Computed values

side-chain bond scission in cyclo[C(C(C)(CH3))CHCHC(CH2)CHCH]* to form cyclo[C(C(C)(CH2))CHCHC(CH2)CHCH]* and H* on Ru(0001) by RPBE//rev-vdW-DF2 → activation barrier from the adsorbed reactant 0.94 eV
elementary step CHNH2* + * → CNH2* + H* on Mo(111) by optB88-vdW//rev-vdW-DF2 (remark: the same calculation in rev-vdW-DF2 missed its lab check) → activation barrier from the adsorbed reactant 0.35 eV